DFT results

InGaZnO4 (IGZO) in P2/m, #10, Zn–Ga complex (Zn_Ga–Ga_Zn), Ga and Zn ordered in rows, charge 0, atom: O with 3 Ga at 1.92 to 1.94 Å and 1 Zn at 2.45 Å, 1.9 Å from the defect
functional: HSE06 ΔSCF on r²SCAN geometries
remark: such values missed their lab check
core-level O 1s binding-energy shift (relative to the same site in the perfect crystal): 0.41 eV
core-level O 1s binding-energy shift (relative to the mean over O's sites in the perfect crystal): 0.69 eV